## Ga3AuPd2Mg3 in P-62m, No. 189
DFT-PBEsol results
E_form: -0.53 eV per atom

## Mg4PtAgGe2 in P-6m2
DFT-PBEsol results
E_form: -0.30 eV per atom